Calculated properties

Formula & Symmetry & Case & Method & Remark & Result \\
\hline
amorphous InGaZnO_x (In/Ga/Zn molar ratio 1/4/1) & - & Ga atom (bonded to 5 O at 1.91 to 2.04 Å), quenched, defect-free, sample ID 5 & HSE06 on r2SCAN geometries & such values missed their lab check; a learned potential made the glass & quadrupole coupling C_Q of ⁷¹Ga -11.7 MHz \\
WC & P-6m2 & WC-type structure, in tension along [0001], other stresses relaxed & RPBE & past the first instability in r2SCAN & true tensile stress (at 30% tensile strain) 100.6 GPa; true tensile stress (at 32.5% tensile strain) 99.1 GPa; true tensile stress (at 35% tensile strain) 96.4 GPa \\
fluorinated monoclinic HfO$_2$(001) with 7.6 × 10¹⁴ bridging F atoms/cm² & - & Cl atom (bonded to Cl, and to Hf of the surface) of intact adsorbed Cl2, adsorption density 0.95 nm⁻² & PBEsol ΔSCF on r2SCAN+rVV10 geometries & not checked against measurements; one of several forms of this termination; the surface is metastable, as it has a lower form; less sure, as electrons probably drifted into a level that the hole pulls down & core-level Cl 2p3/2 binding-energy shift (relative to Cl bonded to Cl in gaseous Cl2) -1.14 eV \\
Al (aluminium) & Fm$\bar{3}$m, cubic & beryllium impurity atoms dissolved & RPBE on r2SCAN geometries & the same calculation in r2SCAN missed its lab check on differences between solutes & equilibrium activation energy of diffusion by vacancies, from its most stable site 1.04 eV \\
SnCl$_2$·CH$_3$CH(CH$_3$)OH reactant complex preceding gas-phase protolysis to Sn(CH$_3$CH(CH$_3$)O)Cl + HCl & - & multiplicity: singlet & ωB97X-D3(BJ) & - & Sn-Cl distance (bond that the reaction breaks) 2.41 Å; Sn-Cl Mayer bond order (bond that the reaction breaks) 0.85; H-O distance (bond that the reaction breaks) 0.97 Å; H-O Mayer bond order (bond that the reaction breaks) 0.92; Sn-O distance (bond that the reaction forms) 2.33 Å; Sn-O Mayer bond order (bond that the reaction forms) 0.30 \\
HBr adsorbed on the Si-terminated HfSi(210) surface (b < c < a) & - & - & optB88-vdW//rev-vdW-DF2 & the same calculation in rev-vdW-DF2 missed its lab check on binding energies & harmonic free energy of adsorption at 10 Pa (200 °C) 0.43 eV; harmonic free energy of adsorption at 10 Pa (300 °C) 0.64 eV; harmonic free energy of adsorption at 10 Pa (400 °C) 0.85 eV \\
AlSb (aluminium antimonide) & F$\bar{4}$3m, cubic & Al PKA, primary knock-on atom with 4 bonds to antimony, 0 K simulation cell of 144 atoms, launched roughly 3° off [110] and 38° from head-on toward a bonded neighbor, launch line passing 0.2 Å from the aluminum atom 4.4 Å ahead & r2SCAN molecular dynamics & - & farthest excursion of the struck atom (after a recoil of 6.91 eV) 3.11 Å; farthest excursion of the struck atom (after a recoil of 8.29 eV) 3.44 Å; farthest excursion of the struck atom (after a recoil of 9.95 eV) 5.62 Å; farthest excursion of the struck atom (after a recoil of 10.9 eV) 5.86 Å; farthest excursion of the struck atom (after a recoil of 11.9 eV) 7.13 Å; farthest excursion of the struck atom (after a recoil of 14.3 eV) 6.11 Å \\
atomic H adsorbed on Si-terminated tetragonal MoSi2(112) precovered with 3.6 (Cp) per nm² & - & slab cell with a surface area of 1.65 nm² & RPBE//rev-vdW-DF2 & the same calculation in rev-vdW-DF2 missed its lab check on clean surfaces; the search may have missed a lower arrangement of the layer; the clean surface's cell may differ in width & change in adsorption energy from the clean surface (positive if weaker) 0.39 eV \\
SiO2 on the polar faces of 4H-SiC (model 4) & - & C atom (bonded to 1 H at 1.08 Å and 3 C at 1.62 to 1.66 Å; 1.2 Å from the defect's centre; 0.9 Å into the 4H-SiC from the interface at the Si face (0001) of 4H-SiC) at a regular C-C bond with added 2 F (charge -2; 0.2 Å into the amorphous SiO2 from the interface at the Si face (0001) of 4H-SiC) in a stack & HSE06 ΔSCF & atoms' shifts narrowly missed their lab check; one small model of the interface; the passivant doesn't stay bonded at the defect & core-level C 1s binding-energy shift (relative to the mean line inside the 4H-SiC without the defect) 1.40 eV \\
(100)-oriented orthorhombic Hf$_{0.5}$Zr$_{0.5}$O$_2$ on amorphous SiO$_2$ & - & Zr atom (bonded to 6 O at 1.96 to 2.43 Å; 2.6 Å from the defect's centre; 1.5 Å into the orthorhombic Hf0.5Zr0.5O2 from the interface) at an O vacancy with added 2 H (charge +4; 0.4 Å into the amorphous SiO2 from the interface) in a stack & HSE06 ΔSCF & atoms' shifts narrowly missed their lab check; one small model of the interface; the alloy is an ordered stand-in; the passivant doesn't stay bonded at the defect & core-level Zr 3d binding-energy shift (relative to the same atom without the defect) 1.35 eV \\
4H-carborundum & P6$_3$mc, hexagonal & antisite silicon on the carbon sublattice neighboring fluorine at an interstitial site (Si$_{\mathrm{C}}$–F$_{\mathrm{i}}$), at a hexagonal (h) C lattice site, total spin moment 1 μB in the 0 charge state and 0 μB in the -1 charge state & HSE06 + one-dimensional multiphonon theory & one charge is never the lowest (negative U); such values missed their lab check badly, and real capture can be far faster & direct multiphonon capture cross-section at 300 K (electron capture at charge 0) 2.5e-20 cm²; direct multiphonon capture cross-section at 150 K (electron capture at charge 0) 1.4e-20 cm²; direct multiphonon capture cross-section at 450 K (electron capture at charge 0) 6.2e-20 cm²; direct multiphonon capture coefficient at 300 K (electron capture at charge 0) 5e-13 cm³/s; activation energy of the capture cross-section near 300 K (electron capture at charge 0) 0.04 eV \\
fluorinated β-Ga2O3(010), with 11.6 F per nm² & - & ligand transfer F* + AlCl(CH3)2 → Cl* + AlF(CH3)2, which hands Cl to a top Ga atom (originally bonded to 3 F and 2 O), 1.37 nm² cell & HSE06-D3(BJ)//r2SCAN+rVV10 & not checked against measurements; the ligand ends on another atom; the surface is metastable, as it has a lower form & reaction energy (from the separated reactants to the separated products) -0.59 eV; desorption energy of the gaseous product 1.57 eV \\